First-principles data

h-boron nitride, Be dopant on a B site complexed with a Si dopant on a B site, at the measured lattice, charge +1, spin 1/2, about C1 symmetry, nucleus: N with 3 B at 1.43 to 1.46 Å, 2.44 Å from the atom with the most spin by r²SCAN on HSE06 geometries (remark: in a test radical the isotropic part was over 25% off the all-electron value) → ¹⁴N Fermi contact hyperfine constant 2.75 MHz, dipolar hyperfine coupling T of ¹⁴N (A∥ = A_iso + 2T) 2.56 MHz
aluminum nitride, Ge dopant on an Al site complexed with a Si dopant on an Al site, charge +1, spin 1/2, about Cs symmetry, nucleus: N with 1 Si at 1.72 Å, 2 Al at 1.89 Å and 1 Ge at 2.24 Å, 2.24 Å from the atom with the most spin by r²SCAN on HSE06 geometries (remark: this charge is never the stable one; in a test radical the isotropic part was over 25% off the all-electron value) → ¹⁴N Fermi contact hyperfine constant 101 MHz, dipolar hyperfine coupling T of ¹⁴N (A∥ = A_iso + 2T) 10.4 MHz
Si2N2O [Cmc21], Al on Si's site next to B on Si's site, charge +1, spin 3/2, about C1 symmetry, nucleus: N with 2 Si at 1.77 Å and 1 Al at 1.90 Å, 2.99 Å from the atom with the most spin by PBEsol on HSE06 geometries → ¹⁴N Fermi contact hyperfine constant 3.46 MHz, dipolar hyperfine coupling T of ¹⁴N (A∥ = A_iso + 2T) 7.16 MHz, ¹⁴N nuclear quadrupole coupling constant 1.98 MHz, N↑ − N↓ in the atom's Voronoi cell 0.466 electrons
gallium(III) nitride, In dopant on a Ga site complexed with a N vacancy, charge 0, spin 1/2, about Cs symmetry, nucleus: N with 4 Ga at 1.93 to 1.95 Å, 1.95 Å from the atom with the most spin by PBEsol on HSE06 geometries → ¹⁴N Fermi contact hyperfine constant 34.5 MHz, dipolar hyperfine coupling T of ¹⁴N (A∥ = A_iso + 2T) 3.43 MHz, ¹⁴N nuclear quadrupole coupling constant -0.03 MHz, N↑ − N↓ in the atom's Voronoi cell 0.080 electrons
zircon (ZrSiO4), F dopant on an O site complexed with a N dopant on an O site, charge +1, spin 1/2, about Cs symmetry, nucleus: N with 1 Si at 1.74 Å and 2 Zr at 2.22 to 2.30 Å, part of the defect and with the most spin by PBEsol on HSE06 geometries → ¹⁴N Fermi contact hyperfine constant 17.4 MHz, dipolar hyperfine coupling T of ¹⁴N (A∥ = A_iso + 2T) 35.2 MHz, ¹⁴N nuclear quadrupole coupling constant 5.21 MHz, N↑ − N↓ in the atom's Voronoi cell 0.792 electrons
magnesia, N dopant on an O site complexed with a Na dopant on a Mg site, charge -1, spin 1/2, about C4v symmetry, nucleus: N with 5 Mg at 2.10 to 2.12 Å and 1 Na at 2.21 Å, part of the defect and with the most spin by r²SCAN on HSE06 geometries (remark: in a test radical the isotropic part was over 25% off the all-electron value) → ¹⁴N Fermi contact hyperfine constant 38.5 MHz, dipolar hyperfine coupling T of ¹⁴N (A∥ = A_iso + 2T) 37.5 MHz
beta-Si3N4 [P63/m], Hg on Si's site, charge -3, spin 1/2, about Cs symmetry, nucleus: N with 3 Si at 1.74 to 1.79 Å, 2.61 Å from the atom with the most spin by HSE06 hybrid DFT (remark: this charge is never the stable one) → ¹⁴N Fermi contact hyperfine constant 9.18 MHz, dipolar hyperfine coupling T of ¹⁴N (A∥ = A_iso + 2T) 4.47 MHz, ¹⁴N nuclear quadrupole coupling constant -2.02 MHz, electric field gradient asymmetry parameter 0.21, N↑ − N↓ in the atom's Voronoi cell 0.086 electrons, PAW-sphere s spin population of the atom 0.004 electrons
cubic Y2O3 [Ia-3], N on O's site next to N on O's site, charge +1, spin 1/2, about C2 symmetry, nucleus: N with 1 N at 1.38 Å and 3 Y at 2.27 to 2.48 Å, part of the defect and with the most spin, mean of 2 alike by PBEsol on HSE06 geometries → ¹⁴N Fermi contact hyperfine constant 6.88 MHz, dipolar hyperfine coupling T of ¹⁴N (A∥ = A_iso + 2T) 19.9 MHz, ¹⁴N nuclear quadrupole coupling constant -3.96 MHz, N↑ − N↓ in the atom's Voronoi cell 0.424 electrons
silicon, substitutional N complexed with substitutional S, charge 0, spin 1/2, about C3v symmetry, nucleus: N with 3 Si at 1.83 Å, part of the defect, 4.48 Å from the atom with the most spin by DD-PBE0 on HSE06 geometries (remark: the cell is far too small for this state; sensitive to the k-mesh) → ¹⁴N Fermi contact hyperfine constant 22.7 MHz, dipolar hyperfine coupling T of ¹⁴N (A∥ = A_iso + 2T) 0.39 MHz, ¹⁴N nuclear quadrupole coupling constant -3.30 MHz, N↑ − N↓ in the atom's Voronoi cell 0.016 electrons
carbon [Fd-3m, #227], substitutional Mg complexed with substitutional N, charge +1, spin 1, about C3v symmetry, nucleus: N with 3 C at 1.49 Å and 1 Mg at 1.80 Å, part of the defect, 3.02 Å from the atom with the most spin by PBEsol on HSE06 geometries → ¹⁴N Fermi contact hyperfine constant -1.01 MHz, dipolar hyperfine coupling T of ¹⁴N (A∥ = A_iso + 2T) -0.02 MHz, ¹⁴N nuclear quadrupole coupling constant -6.63 MHz, N↑ − N↓ in the atom's Voronoi cell 0.002 electrons
α-quartz silicon dioxide, N dopant on an O site complexed with a S dopant on an O site, charge 0, spin 1/2, about C1 symmetry, nucleus: N with 2 Si at 1.68 to 1.69 Å, part of the defect and with the most spin by HSE06 hybrid DFT → ¹⁴N Fermi contact hyperfine constant 22.1 MHz, dipolar hyperfine coupling T of ¹⁴N (A∥ = A_iso + 2T) 35.9 MHz, ¹⁴N nuclear quadrupole coupling constant 4.93 MHz, electric field gradient asymmetry parameter 0.57, N↑ − N↓ in the atom's Voronoi cell 0.756 electrons, PAW-sphere s spin population of the atom 0.017 electrons